First-principles data

Calculations on PbCa2Br6 (C2/m, No. 12) with HSE06+D3 yield an average interlayer spacing of 6.428 Å.
With AM05, we obtain for AlBaP2O8 (P-3m1, No. 164) an electronic density of states near the Fermi level (within about 0.4 eV) of 0.505 states/eV per atom.
Calculations on the (10-10) surface of LaPdCd (P-62m) (13.2 Å film) with HSE06 yield a work function Φ of 2.87 eV.
With HSEsol, we obtain for a copper-for-magnesium substitution (CuMg) (site 1 of 5) in BiIn3Mg12 (P4/mmm, No. 123) (substitution level 1/24) (remark: doubtful) an electronic density of states near the Fermi level (within about 0.4 eV) of 0.324 states/eV per atom.
Calculations on FeMnSi2 (P2_1, No. 4) with GGA-PBEsol yield a length of lattice vector a of 4.433 Å, a lattice parameter b of 4.433 Å, a c-axis length of 4.436 Å, a crystal density of 6.361 g/cm³, a mean nearest-neighbor separation of 2.256 Å and a lattice angle β of the conventional cell of 90.23 °.
With GGA-PBEsol, we obtain for MnMoTa2(110) surface (P4/mmm, No. 123) (11.0 Å thick) a surface energy γ of 2.99 J m⁻².
With HSE06, we obtain for a tantalum-for-vanadium substitution (Ta_V) in mcbirneyite (V2Cu3O8) (substitution level 1/4) (remark: doubtful: it includes the strain energy of another functional's geometry) a ΔE_sub of -1.02 eV.
Calculations on a tin-for-arsenic substitution (SnAs) (site 3 of 3) in Ni3CoY2As4 (C222, No. 21) (substitution level 1/12) with r²SCAN yield a ΔE_sub of 1.13 eV.